First-principles data

crystal & space group & functional & density of states within about 0.2 eV of the Fermi level [states/eV per atom] \\
\hline
NiAsS & Pmn2$_{1}$ & HISS & 0.395 \\